O1-cobalt(IV) oxide (P-3m1, No. 164) by r²SCAN (remark: the magnetic order is undecided) => magnetic moment 0.00 μB per atom
hexagonal CsTi6Sb8 (P6/mmm, No. 191) by r²SCAN+rVV10 => B0 40 GPa
rhombohedral Na2Th8(CN2)5N8 (R-3m, No. 166), (0001) facet by r²SCAN => semilocal ionization energy 1.99 eV, semi-local DFT electron affinity (EA) -0.18 eV
orthorhombic Pd7Se4 (P21212, No. 18), (001) facet by r²SCAN => E_surf 0.83 J m⁻²
triclinic TlBi7In3IrTa4O28 (P1, No. 1) by HSE => E_f -1.75 eV atom⁻¹
orthorhombic NdAlO3 (neodymium aluminum oxide) (Imma, No. 74) by HSE (remark: 4f levels left out) => theoretical direct band gap 5.27 eV, theoretical energy gap including spin-orbit interaction 5.19 eV
HfMo6S14Cl12 (R-3m) by r²SCAN+D4 => theoretical direct band gap 2.22 eV
tetragonal Zn24Se6S17 (I-4m2, No. 119), (101) facet by r²SCAN => E_surf 0.51 J m⁻²
monoclinic MoPd2 (C2/m, No. 12) by r²SCAN => volume 15.0 Å³ per atom
monoclinic Co3Ni2Ga (C2/m, No. 12) by r²SCAN => B0 200 GPa
SmCu2Si2 (I4/mmm), (101) surface by r²SCAN => vacuum work function 2.74 eV
tetragonal KScO2 (I-42d, No. 122) by HSE => magnetic moment 0.00 μB per atom